[ωB97M-V/SMD//B3LYP-D4] aqueous cleavage of the Si-O bond of Si(OH)2(O⁻)-OSiH3 (a cluster model of SiO2 in an alkali) by water (helped by H3PO4), 3 further explicit waters, etchant at 1 mol/L, associative path (remark: this method missed its lab check): ΔG of the product complex vs. separated reactants (25 °C) = -39.9 kJ mol⁻¹
[ωB97M-V/C-PCM//B3LYP-D4] aqueous-phase Si-N cleavage by HF + H3PO4 in Si(NH2)2(OH)-NHSiH3 (SiN cluster model), 3 further explicit waters, etchant at 1 mol/L, its parts already together, associative path (remark: this method missed its lab check): ΔG of the product complex vs. separated reactants (25 °C) = -107.6 kJ mol⁻¹
[PBE0-D3(BJ)/SMD//B3LYP-D4] aqueous cleavage of the Ga-O bond of Ga(OH)2(H2O)-OSn(OH)3 (a cluster model of an oxide of In, Ga, Zn or Sn, such as IGZO or ITO) by oxalic acid, 3 further explicit waters, etchant at 1 mol/L, a path on which the metal first binds the new group (remark: this method missed its lab check; includes the metal's uptake of water; the metal may hold too few waters; forms with a further bridge, which can be much lower, were left out): ΔG of the product complex vs. separated reactants (25 °C) = -89.2 kJ mol⁻¹
[PBE0-D3(BJ)/SMD//B3LYP-D4] reaction of aqueous OH⁻ with Si(OSiH3)3-H (a cluster model of the native oxide on silicon) that breaks the Si-H bond, 3 further explicit waters, etchant at 1 mol/L, associative path (remark: this method missed its lab check): ΔG of the product complex vs. separated reactants (25 °C) = -98.5 kJ mol⁻¹
[ωB97M-V/SMD//B3LYP-D4] the aqueous cleavage of the Si-N bond of SiF3-NHSiH3 (a cluster model of silicon nitride) by water, 3 further explicit waters, in pure water, associative path (remark: this method missed its lab check): ΔG of the product complex vs. separated reactants (25 °C) = -48.3 kJ mol⁻¹
[LC-ωPBE-D3(BJ)/SMD//B3LYP-D4] aqueous cleavage of the Si-N bond of Si(OSi(OH)3)(OH)2-NHSiH3 (a cluster model of nitride with silica on it) by F⁻, 3 further explicit waters, etchant at 1 mol/L, associative path (remark: this method missed its lab check): ΔG of the product complex vs. separated reactants (25 °C) = -5.7 kJ mol⁻¹
[ωB97M-V/SMD//B3LYP-D4] the aqueous cleavage of the Ga-Sb bond of Ga(OH)2(H2O)-SbH2 (a cluster model of GaSb) by H3PO4, 3 further explicit waters, etchant at 1 mol/L, a path on which the metal first binds the new group (remark: this method missed its lab check; includes the metal's uptake of water; the metal may hold too few waters): ΔG of the product complex vs. separated reactants (25 °C) = -15.1 kJ mol⁻¹
[ωB97M-V/SMD//B3LYP-D4] aqueous cleavage of the Si-H bond of Si(OSiH3)3-H (a cluster model of silicon's native oxide) by OH⁻ with N(CH3)4⁺, 3 further explicit waters, etchant at 1 mol/L, its parts already together, associative path (remark: this method missed its lab check): ΔG of the product complex vs. separated reactants (25 °C) = -102.2 kJ mol⁻¹